DFT results

## Ca2TaWN5 in Cmc21, orthorhombic
r2SCAN meta-GGA results
total-energy difference E(nonpolar reference) − E(polar): 335 meV atom⁻¹

## Cd2ZnTe2Se in Cmc21, orthorhombic
r²SCAN+rVV10 results
total-energy difference E(nonpolar reference) − E(polar): 153 meV atom⁻¹

## Sr2MgSnS5 in Cmc21, orthorhombic
r2SCAN meta-GGA results
total-energy difference E(nonpolar reference) − E(polar): 96.5 meV atom⁻¹

## ordered RuAs1.5P0.5 in Pm, monoclinic
r2SCAN meta-GGA results
total-energy difference E(nonpolar reference) − E(polar): 531 meV atom⁻¹